Computed values

Calculations on the (111) cubic Ir₆Sc₂B surface in Fm3̄m (4.6 Å film) with LDA (remark: doubtful: it includes the strain energy of another functional's geometry) yield a γ_surf of 2.93 J m⁻².

Calculations on the (101̄0) rhombohedral AgTi₃Te₆ surface in R3̄ (7.6 Å film) with HSE06 (remark: doubtful: it includes the strain energy of another functional's geometry) yield a γ_surf of 0.39 J m⁻².

Calculations on the (110) tetragonal MoGeSi surface in P4/mmm (4.6 Å film) with HSE06 (remark: doubtful: it includes the strain energy of another functional's geometry) yield a γ_surf of 2.14 J m⁻².

With WC, we obtain for the (110) surface of orthorhombic PtSi in Pnma (7.6 Å film) (remark: doubtful: it includes the strain energy of another functional's geometry) a γ_surf of 1.81 J m⁻².

With HISS, we obtain for the (010) orthorhombic Al₃Ga₂As₄Sb surface in Imm2 (6.1 Å film) (remark: doubtful: it includes the strain energy of another functional's geometry) a γ_surf of 0.84 J m⁻².

With HSE06, we obtain for the (101̄0) trigonal Ca₂SrO₃ surface in P3̄m1 (6.0 Å film) a γ_surf of 1.85 J m⁻².

With LDA, we obtain for the (001) monoclinic cesium tin chloride surface (15.3 Å film) (remark: doubtful: it includes the strain energy of another functional's geometry) a γ_surf of 0.15 J m⁻².

Calculations on the (100) monoclinic CdK₂Cl₄ surface in C2/m (17.2 Å film) with LDA (remark: doubtful: it includes the strain energy of another functional's geometry) yield a γ_surf of 0.21 J m⁻².

Calculations on the (010) surface of B4P2AsSb in Cm (5.0 Å film) with r2SCAN (remark: doubtful: the cell isn't fully relaxed) yield a γ_surf of 1.47 J m⁻².

With HSEsol, we obtain for the (001) surface of NbRuP in Pnma (10.7 Å film) (remark: doubtful: it includes the strain energy of another functional's geometry) a γ_surf of 3.21 J m⁻².

Calculations on the (101̄0) hexagonal Pd₆Ge₂Sb surface in P6̄2m (12.3 Å film) with HSE06 (remark: doubtful: it includes the strain energy of another functional's geometry) yield a γ_surf of 1.27 J m⁻².

Calculations on the (010) monoclinic scandium(III) selenide surface in P2₁/m (3.8 Å film) with r2SCAN+D3(BJ)-ATM yield a γ_surf of 0.59 J m⁻².

With PET-OMat-S (machine-learned potential), we obtain for the (100) surface of Ti2RuCoSi2 in Pmn21 (3.8 Å film) a γ_surf of 2.20 J m⁻².

With HSE06, we obtain for the (100) tetragonal Hg₂Cd₂MgS₅ surface in I4̄m2 (8.3 Å film) a γ_surf of 0.35 J m⁻².

Calculations on the (101̄0) hexagonal Al₅V surface in P6₃22 (8.4 Å film) with r2SCAN+D3(BJ) yield a γ_surf of 1.99 J m⁻².

With r2SCAN, we obtain for the (110) cubic ZnBa surface in Pm3̄m (22.6 Å film) a γ_surf of 0.51 J m⁻².

With N12, we obtain for the (111) cubic cadmium oxide surface in Pm3̄n (5.4 Å film) a γ_surf of 0.56 J m⁻². As measured, CdO (Fm-3m) has a mean surface energy of 0.5 J/m² (rough surface enthalpy from heat of dissolution of powder, heat of solution calorimetry).

Calculations on the (100) surface of BaCuAlSi2 in I-4m2 (8.7 Å film) with LDA (remark: doubtful: it includes the strain energy of another functional's geometry) yield a γ_surf of 0.96 J m⁻².

With r2SCAN, we obtain for the (100) surface of TaNi4Ga in C2/m (8.5 Å film) a γ_surf of 1.97 J m⁻².

Calculations on the (110) tetragonal PtTa surface in P4/mmm (17.8 Å film) with MACE-MPA-0 (machine-learned potential) yield a γ_surf of 2.43 J m⁻².

With rev-vdW-DF2, we obtain for the (110) tetragonal AgPdZr surface in I4mm (12.3 Å film) (remark: doubtful: it includes the strain energy of another functional's geometry) a γ_surf of 1.62 J m⁻².

With LDA, we obtain for the (100) orthorhombic TaZrN₃ surface in Pnma (8.6 Å film) (remark: doubtful: it includes the strain energy of another functional's geometry) a γ_surf of 1.58 J m⁻².

With PBEsol, we obtain for the (010) orthorhombic HgMg₂S₃ surface in Fdd2 (18.2 Å film) a γ_surf of 0.45 J m⁻².

Calculations on the (110) tetragonal AgAuHf surface in P4/mmm (7.5 Å film) with r2SCAN yield a γ_surf of 1.32 J m⁻².